First-principles data

orthorhombic C3 Cr1 Nb1 Sc2 (Cmcm) by r2SCAN+rVV10 → cell volume per atom 12.6 Å³/atom